First-principles data

HSE06 on r²SCAN geometries predicts that an O atom (bonded to 1 In, 1 Ga and 2 Zn at 1.89 to 2.19 Å) in amorphous InGaZnO4 (cooled at 3 K/ps) (defect-free, quenched sample 7) (remark: such values missed their lab check; a learned potential made the glass) has a quadrupole coupling C_Q of ¹⁷O of 3.04 MHz.